Simulation summary

- Si on Hf's site near the interface of monoclinic HfO2(001) on amorphous SiO2, 3.9 Å into the monoclinic HfO2 from interface 1, at a site bonded to 7 O: TASK (remark: one site in one model; includes a wider rearrangement of the stack; involves a charge at which the stack's own anions bond to each other; the same calculation in HSE06 missed its lab check) (+2/0) charge transition level above the VBM of monoclinic HfO$_2$ 0.84 eV